Task: estimate the r2SCAN result for La6AgSn [I4/mmm].
Answer: 5d-projected electron count per La site in the occupied bands 2.3, centre of gravity of the occupied La 5d states with respect to the Fermi energy -1.09 eV, 4f-projected electron count per La site in the occupied bands 0.1, centre of gravity of the occupied La 4f states with respect to the Fermi energy -0.81 eV, 4d-projected electron count per Ag site in the occupied bands 9.8 and centre of gravity of the occupied Ag 4d states with respect to the Fermi energy -4.81 eV

Task: estimate the r2SCAN result for CsHSO4 [P21/m].
Answer: 5p-projected electron count per Cs site in the occupied bands 6.0, normalized first moment of the occupied Cs 5p projected density of states about the VBM -5.44 eV, 1s-projected electron count per H site in the occupied bands 0.4, normalized first moment of the occupied H 1s projected density of states about the VBM -8.39 eV, 3p-projected electron count per S site in the occupied bands 1.3 and normalized first moment of the occupied S 3p projected density of states about the VBM -5.82 eV

Task: estimate the r2SCAN result for NbRuPtZn [I-4m2].
Answer: 3d-projected electron count per Zn site in the occupied bands 9.9 and centre of gravity of the occupied Zn 3d states with respect to the Fermi energy -7.45 eV

Q: What does r2SCAN+rVV10 give for Ca2Al(OH)6I·2H2O [P1]?
A: The 3p-projected electron count per Al site in the occupied bands is 0.7, the normalized first moment of the occupied Al 3p projected density of states about the VBM is -4.13 eV, the 2p-projected electron count per O site in the occupied bands is 5.1, the normalized first moment of the occupied O 2p projected density of states about the VBM is -2.68 eV, the 1s-projected electron count per H site in the occupied bands is 0.4 and the normalized first moment of the occupied H 1s projected density of states about the VBM is -5.95 eV.

Q: What does r2SCAN+U give for Zn2NiPaO6 [C2/c]?
A: The 5f-projected electron count per Pa site in the occupied bands is 1.5, the centre of gravity of the occupied Pa 5f states with respect to the Fermi energy is -1.96 eV, the 2p-projected electron count per O site in the occupied bands is 4.9 and the centre of gravity of the occupied O 2p states with respect to the Fermi energy is -2.69 eV.

Q: What does r2SCAN give for La2Ag4Zn3In [P-4m2]?
A: The 3d-projected electron count per Zn site in the occupied bands is 10, the centre of gravity of the occupied Zn 3d states with respect to the Fermi energy is -7.39 eV, the 5s-projected electron count per In site in the occupied bands is 1.4, the centre of gravity of the occupied In 5s states with respect to the Fermi energy is -5.63 eV, the 5p-projected electron count per In site in the occupied bands is 2.8 and the centre of gravity of the occupied In 5p states with respect to the Fermi energy is -2.46 eV.

Q: What does r2SCAN give for NdIr4B4 [P42/n]?
A: The 5d-projected electron count per Nd site in the occupied bands is 2.1, the centre of gravity of the occupied Nd 5d states with respect to the Fermi energy is -3.43 eV, the 5d-projected electron count per Ir site in the occupied bands is 7.8, the centre of gravity of the occupied Ir 5d states with respect to the Fermi energy is -4.04 eV, the 2p-projected electron count per B site in the occupied bands is 2.5 and the centre of gravity of the occupied B 2p states with respect to the Fermi energy is -5.32 eV.

Q: What does r2SCAN+rVV10 give for Y2CuSb4 [P-4m2]?
A: The 4d-projected electron count per Y site in the occupied bands is 2.2, the centre of gravity of the occupied Y 4d states with respect to the Fermi energy is -2.58 eV, the 3d-projected electron count per Cu site in the occupied bands is 9.7, the centre of gravity of the occupied Cu 3d states with respect to the Fermi energy is -3.64 eV, the 5s-projected electron count per Sb site in the occupied bands is 1.6 and the centre of gravity of the occupied Sb 5s states with respect to the Fermi energy is -9.36 eV.

Task: estimate the r2SCAN result for Ba2AgAl [P21/m].
Answer: 5p-projected electron count per Ba site in the occupied bands 6.0, centre of gravity of the occupied Ba 5p states with respect to the Fermi energy -14.36 eV, 4d-projected electron count per Ag site in the occupied bands 9.9, centre of gravity of the occupied Ag 4d states with respect to the Fermi energy -5.05 eV, 3p-projected electron count per Al site in the occupied bands 3.3 and centre of gravity of the occupied Al 3p states with respect to the Fermi energy -1.10 eV

Task: estimate the r2SCAN+U+rVV10 result for (NH4)2VOF4 [Pna21].
Answer: 2p-projected electron count per N site in the occupied bands 4.2, normalized first moment of the occupied N 2p projected density of states about the VBM -8.30 eV, 1s-projected electron count per H site in the occupied bands 0.4, normalized first moment of the occupied H 1s projected density of states about the VBM -8.39 eV, 3d-projected electron count per V site in the occupied bands 2.9 and normalized first moment of the occupied V 3d projected density of states about the VBM -3.40 eV

Q: What does r2SCAN+rVV10 give for Rb3U3ZrS8 [R-3m]?
A: The 3p-projected electron count per S site in the occupied bands is 4.7 and the centre of gravity of the occupied S 3p states with respect to the Fermi energy is -3.96 eV.

Task: estimate the r2SCAN result for Ni4IrPd3 [I4/mmm].
Answer: 3d-projected electron count per Ni site in the occupied bands 8.7, centre of gravity of the occupied Ni 3d states with respect to the Fermi energy -2.09 eV, 5d-projected electron count per Ir site in the occupied bands 8.0, centre of gravity of the occupied Ir 5d states with respect to the Fermi energy -3.23 eV, 4d-projected electron count per Pd site in the occupied bands 9.3 and centre of gravity of the occupied Pd 4d states with respect to the Fermi energy -3.34 eV

Q: What does r2SCAN+rVV10 give for Rb2NaTmCl6 [Fm-3m]?
A: The 4p-projected electron count per Rb site in the occupied bands is 6.0, the normalized first moment of the occupied Rb 4p projected density of states about the VBM is -8.68 eV, the 5d-projected electron count per Tm site in the occupied bands is 1.8, the 3p-projected electron count per Cl site in the occupied bands is 5.6 and the normalized first moment of the occupied Cl 3p projected density of states about the VBM is -1.11 eV.

Q: What does r2SCAN+rVV10 give for C12H14N4O3 [P-1]?
A: The 2p-projected electron count per C site in the occupied bands is 2.8, the normalized first moment of the occupied C 2p projected density of states about the VBM is -4.43 eV, the 1s-projected electron count per H site in the occupied bands is 0.7, the normalized first moment of the occupied H 1s projected density of states about the VBM is -4.81 eV, the 2p-projected electron count per O site in the occupied bands is 4.4 and the normalized first moment of the occupied O 2p projected density of states about the VBM is -3.93 eV.

Task: estimate the r2SCAN result for YV6Sn4Ge2 [P6/mmm].
Answer: 5p-projected electron count per Sn site in the occupied bands 2.9, centre of gravity of the occupied Sn 5p states with respect to the Fermi energy -3.06 eV, 4s-projected electron count per Ge site in the occupied bands 1.4, centre of gravity of the occupied Ge 4s states with respect to the Fermi energy -9.06 eV, 4p-projected electron count per Ge site in the occupied bands 3.1 and centre of gravity of the occupied Ge 4p states with respect to the Fermi energy -3.12 eV

Task: estimate the r2SCAN result for SmCoGe2 [Cmcm].
Answer: 4p-projected electron count per Ge site in the occupied bands 2.8 and centre of gravity of the occupied Ge 4p states with respect to the Fermi energy -3.28 eV